Calculated properties

Within r²SCAN, Pd$_2$La$_3$Si$_3$ in Cmcm is found to have a states at the Fermi level of 0.49 per eV per atom. PtTi$_2$As$_2$ in P6$_3$/mmc was studied in r²SCAN, where its calculated band gap equals 0.00 eV. Y5InGa2 in I4/mcm was studied in r²SCAN, where its quadrupole coupling size (Ga) equals 20.6 MHz and its highest NQR line (Ga) equals 10.6 MHz. CaTiSb3 in Pbcm was studied in r2SCAN+rVV10, where its electrons per atom (filled shells, Ti 3d) equals 3.0, its band centre from the Fermi level (filled shells, Ti 3d) equals -1.76 eV, its electrons per atom (filled shells, Sb 5s) equals 1.7, its band centre from the Fermi level (filled shells, Sb 5s) equals -9.25 eV, its electrons per atom (filled shells, Sb 5p) equals 3.8 and its band centre from the Fermi level (filled shells, Sb 5p) equals -2.63 eV.